Ti2N (P42/mnm), Ca migration by the vacancy mechanism, on Ti's site, paired with a vacancy of Ti / DFT (r2SCAN) / magnetic moment of Ca in the lowest-energy state: 0 μB / relaxation volume Ω_rel of the lowest-energy state: 6.1 Å^3 / d_min(Ca-N) in the lowest-energy configuration: 2.20 Å